GGA-PBEsol run on In2Al3Sb2As3 (Cm), Si substituting for Sb (next to 1 Al and 3 In), 1 in 6 (remark: doubtful: the moment doesn't fit the electron count, so bands are partly filled on this k-mesh) finished: cell spin magnetic moment = 0.555 μB, maximum atom-resolved spin moment = 0.051 μB
DFT-LDA run on Al2Ga2SiO8 (C2/m), (001)-oriented surface, 7.4 Å film finished: conduction band minimum below the vacuum level = 5.45 eV
DFT-LDA run on Bi3Sb3Se2STe6 (Cm) finished: ΔH_f = -0.26 eV atom⁻¹
GGA-PBE run on ordered AlP0.25Sb0.5As0.25 (Cm) (remark: doubtful) finished: hole effective mass (harmonic mean over directions) = 0.214 m_e